InGaZnO4:Hf (R3m) at a doping concentration of 7.7×10²⁰ cm⁻³ (6.25% of Ga replaced), crystalline, Ga and Zn in distinct layers, ordered neutral dopants, lattice constants fixed at pristine r2SCAN values, SOC neglected; TASK on r2SCAN geometries (remark: not checked against measurements); EF relative to the CB edge (undoped host, equal number of excess electrons, jellium countercharge) 0.925 eV
bulk SiGe (F-43m) in which P substitutes for 6.25% of the Si (N_P = 1.5×10²¹ cm⁻³), chemically ordered alloy, periodic neutral impurities, r2SCAN lattice of the undoped host, spin-orbit coupling neglected; TASK on r2SCAN geometries (remark: not checked against measurements); EF relative to the CB edge (undoped host, rigid bands, equal number of added electrons) 0.369 eV; DOS at the Fermi level in the rigid-band approximation (undoped host, same electron density) 6.4e+21 per eV per cm³
4H-SiC (P63mc) with As on 2.78% of the Si sites (1.3×10²¹ cm⁻³), periodic array of neutral dopants, site beside 4 C (quasi-cubic), at the undoped r2SCAN lattice, site symmetry 3m, no spin-orbit coupling; r²SCAN (remark: not checked against measurements; another form is close in energy, and other methods may prefer it); Fermi energy EF above the conduction-band minimum (CBM) 0.349 eV
P6₃mc phase of ZnO with 1.39% of its zinc atoms replaced by antimony (5.9×10²⁰ cm⁻³), periodically repeated neutral impurity with 3m point symmetry, at the pure host's r2SCAN lattice constants, SOC not included; r²SCAN (remark: not checked against measurements; another form is close in energy, and other methods may prefer it); EF relative to the CB edge (undoped host, equal number of excess electrons, jellium countercharge) 0.872 eV
hexagonal ZnO (P63mc) with Hf substituting for 6.25% of the Zn atoms (2.6×10²¹ cm⁻³), neutral dopants in a periodic supercell, undoped r2SCAN lattice parameters, without SOC; LAK on r2SCAN geometries (remark: not checked against measurements); Fermi energy EF above the conduction-band minimum (CBM) 2.303 eV
3C-SiC (F-43m) containing 1.5×10²¹ cm⁻³ of substitutional As_Si (3.12% of the Si sublattice), neutral dopants in a periodic supercell, undoped r2SCAN lattice parameters, without SOC; LAK on r2SCAN geometries (remark: not checked against measurements); EF relative to the CB edge (undoped host, rigid bands, equal number of added electrons) 0.627 eV; DOS at the Fermi level in the rigid-band approximation (undoped host, same electron density) 4e+21 per eV per cm³
β-Ga2O3 (C2/m) with H on 1.11% of the O sites (6.3×10²⁰ cm⁻³), periodic array of neutral dopants, site beside 3 Ga (1 of them tetrahedral), at the undoped r2SCAN lattice, site symmetry m, no spin-orbit coupling; LAK on r2SCAN geometries (remark: not checked against measurements; another form is close in energy, and other methods may prefer it); EF relative to the CB edge (undoped host, equal number of excess electrons, jellium countercharge) 0.820 eV
InGaZnO4:Si (R3m) at a doping concentration of 7.7×10²⁰ cm⁻³ (6.25% of Ga replaced), crystalline, Ga and Zn in distinct layers, ordered neutral dopants, lattice constants fixed at pristine r2SCAN values, SOC neglected; LAK on r2SCAN geometries (remark: not checked against measurements); EF relative to the CB edge (undoped host, rigid bands, equal number of added electrons) 0.971 eV; DOS at the Fermi level in the rigid-band approximation (undoped host, same electron density) 1.5e+21 per eV per cm³
P-substituted Si3Ge (P-4m2 host, 0.694% P occupancy of the Si sites, 2.5×10²⁰ dopants per cm³), ordered alloy, periodic array of neutral dopants, site beside 4 Si, at the undoped r2SCAN lattice, site symmetry -42m, no spin-orbit coupling; TASK on r2SCAN geometries (remark: not checked against measurements; another form is close in energy, and other methods may prefer it); EF relative to the CB edge (undoped host, rigid bands, equal number of added electrons) 0.297 eV; DOS at the Fermi level in the rigid-band approximation (undoped host, same electron density) 2.2e+21 per eV per cm³
4H-SiC (P63mc) with a substitutional As concentration of 1.3×10²¹/cm³ (2.78% of C lattice sites), neutral dopant in a periodic supercell, hexagonal site with 4 Si neighbors, undoped r2SCAN lattice parameters, 3m site symmetry, without SOC; TASK on r2SCAN geometries (remark: not checked against measurements; another form is close in energy, and other methods may prefer it); EF relative to the CB edge (undoped host, equal number of excess electrons, jellium countercharge) 0.433 eV
hexagonal ZnO (P63mc) with Ga substituting for 2.78% of the Zn atoms (1.2×10²¹ cm⁻³), neutral dopants in a periodic supercell, undoped r2SCAN lattice parameters, without SOC; HSE06 on r2SCAN geometries (remark: not checked against measurements); EF relative to the CB edge (undoped host, rigid bands, equal number of added electrons) 1.175 eV; DOS at the Fermi level in the rigid-band approximation (undoped host, same electron density) 1.9e+21 per eV per cm³
InP (F-43m) with Sn replacing 3.7% of the In atoms (7.3×10²⁰ cm⁻³), periodically repeated neutral impurity, at the pure host's r2SCAN+rVV10 lattice constants, SOC not included; r²SCAN (remark: not checked against measurements); EF relative to the CB edge (undoped host, rigid bands, equal number of added electrons) 0.949 eV; DOS at the Fermi level in the rigid-band approximation (undoped host, same electron density) 4.5e+21 per eV per cm³
3C-SiC (F-43m) containing 1.8×10²¹ cm⁻³ of substitutional P_C (3.7% of the C sublattice), neutral dopants in a periodic supercell, undoped r2SCAN lattice parameters, without SOC; TASK on r2SCAN geometries (remark: not checked against measurements); Fermi energy EF above the conduction-band minimum (CBM) 0.743 eV
SiGe (F-43m) with P replacing 3.7% of the Ge atoms (8.7×10²⁰ cm⁻³), chemically ordered alloy, periodic neutral impurities, r2SCAN lattice of the undoped host, spin-orbit coupling neglected; TASK on r2SCAN geometries (remark: not checked against measurements); EF relative to the CB edge (undoped host, rigid bands, equal number of added electrons) 0.265 eV; DOS at the Fermi level in the rigid-band approximation (undoped host, same electron density) 5e+21 per eV per cm³
heavily chlorine-doped SnO2 (P42/mnm) with 1.04% oxygen-site substitution (5.7×10²⁰ cm⁻³), non-SOC calculation, ordered array of charge-neutral dopants, local symmetry C2v, undoped lattice constants from r2SCAN; TASK on r2SCAN geometries (remark: not checked against measurements; another form is close in energy, and other methods may prefer it); EF relative to the CB edge (undoped host, equal number of excess electrons, jellium countercharge) 0.829 eV
heavily doped β-Ga2O3 (C2/m) in which Ta occupies 1.67% of the Ga positions (N_Ta = 6.3×10²⁰ cm⁻³), neutral dopant in a periodic supercell, site coordinated by 6 O, undoped r2SCAN lattice parameters, without SOC; r²SCAN (remark: not checked against measurements); EF relative to the CB edge (undoped host, equal number of excess electrons, jellium countercharge) 0.840 eV